Simulation summary

Compound & Space group & System & Functional & Remark & Result \\
\hline
K$_{3}$Au$_{5}$Pb & Imma, #74 & after r2SCAN structural relaxation, unit cell with a < c < b & r2SCAN with spin–orbit coupling + Boltzmann transport with a constant relaxation time & the same calculation in r2SCAN missed its lab check on Hall coefficients for a constant mean free path; a component's sign depends on the scattering that is assumed; so anisotropic that a polycrystal's value can lie far from the mean & low-field Hall coefficient R$_{0}$ for H ∥ a at T = 295 K -31.2 ×10⁻¹⁰ m³/C; 295 K ordinary Hall coeff. (low field, B along b, − for electrons, + for holes) 16.2 ×10⁻¹⁰ m³/C; 295 K low-field ordinary Hall coefficient (B along c, electrons negative, holes positive) -8.99 ×10⁻¹⁰ m³/C; orientationally averaged weak-field ordinary Hall coefficient at 295 K -8.01 ×10⁻¹⁰ m³/C \\
CaCoSi & P4/nmm & r2SCAN structure & LAK + Boltzmann transport with a constant mean free path & the same calculation in r2SCAN missed its lab check; without dispersion, so weakly bound layers or chains may lie too far apart & low-field Hall coefficient R$_{0}$ for H ∥ a at T = 295 K 3.77 ×10⁻¹⁰ m³/C; 295 K low-field ordinary Hall coefficient (B along c, electrons negative, holes positive) 2.64 ×10⁻¹⁰ m³/C; orientationally averaged weak-field ordinary Hall coefficient at 295 K 3.40 ×10⁻¹⁰ m³/C \\
Lu$_{2}$ReC$_{2}$ & Pnma, #62 & crystal structure from r2SCAN, cell edges b, a, c in order of increasing length & r2SCAN with spin–orbit coupling + Boltzmann transport with a constant relaxation time & the same calculation in r2SCAN missed its lab check on Hall coefficients for a constant mean free path & low-field Hall coefficient R$_{0}$ for H ∥ a at T = 295 K -2.58 ×10⁻¹⁰ m³/C; 295 K ordinary Hall coeff. (low field, B along b, − for electrons, + for holes) 13.2 ×10⁻¹⁰ m³/C; 295 K low-field ordinary Hall coefficient (B along c, electrons negative, holes positive) -4.05 ×10⁻¹⁰ m³/C; orientationally averaged weak-field ordinary Hall coefficient at 295 K 2.21 ×10⁻¹⁰ m³/C \\
ZrAl3-type Pd3In & I4/mmm & r2SCAN structure & r2SCAN + Boltzmann transport with a constant mean free path & this method missed its lab check & low-field Hall coefficient R$_{0}$ for H ∥ a at T = 295 K 14.5 ×10⁻¹⁰ m³/C; 295 K low-field ordinary Hall coefficient (B along c, electrons negative, holes positive) 0.583 ×10⁻¹⁰ m³/C; orientationally averaged weak-field ordinary Hall coefficient at 295 K 9.85 ×10⁻¹⁰ m³/C \\
HfCo$_{6}$Ge$_{6}$ & P6/mmm, #191 & DFT-r2SCAN optimised crystal structure & HSE06 + Boltzmann transport with a constant mean free path & the same calculation in r2SCAN missed its lab check; so anisotropic that a polycrystal's value can lie far from the mean & low-field Hall coefficient R$_{0}$ for H ∥ a at T = 295 K 0.307 ×10⁻¹⁰ m³/C; 295 K low-field ordinary Hall coefficient (B along c, electrons negative, holes positive) 4.78 ×10⁻¹⁰ m³/C; orientationally averaged weak-field ordinary Hall coefficient at 295 K 1.80 ×10⁻¹⁰ m³/C \\
TaNiP & Pnma, #62 & crystal structure from r2SCAN, cell edges b, a, c in order of increasing length & LAK + Boltzmann transport with a constant relaxation time & the same calculation in r2SCAN missed its lab check on Hall coefficients for a constant mean free path & low-field Hall coefficient R$_{0}$ for H ∥ a at T = 295 K 6.32 ×10⁻¹⁰ m³/C; 295 K ordinary Hall coeff. (low field, B along b, − for electrons, + for holes) 31.7 ×10⁻¹⁰ m³/C; 295 K low-field ordinary Hall coefficient (B along c, electrons negative, holes positive) -14.1 ×10⁻¹⁰ m³/C; orientationally averaged weak-field ordinary Hall coefficient at 295 K 7.97 ×10⁻¹⁰ m³/C \\
rock salt scandium monoselenide & Fm-3m, #225 & DFT-r2SCAN optimised crystal structure & r2SCAN + Boltzmann transport with a constant mean free path & this method missed its lab check; the lattice has imaginary phonons at 295 K in one or more functionals & ordinary low-field Hall coefficient R$_{H}$ at 295 K (negative for electrons) -2.00 ×10⁻¹⁰ m³/C \\
Sr$_{3}$Hg$_{2}$ & P4/mbm, #127 & DFT-r2SCAN optimised crystal structure & PBEsol + Boltzmann transport with a constant mean free path & the same calculation in r2SCAN missed its lab check; a lower, magnetic state may exist; the mean Hall coefficient's sign depends on the scattering that is assumed & low-field Hall coefficient R$_{0}$ for H ∥ a at T = 295 K -3.71 ×10⁻¹⁰ m³/C; 295 K low-field ordinary Hall coefficient (B along c, electrons negative, holes positive) 5.12 ×10⁻¹⁰ m³/C; orientationally averaged weak-field ordinary Hall coefficient at 295 K -0.766 ×10⁻¹⁰ m³/C \\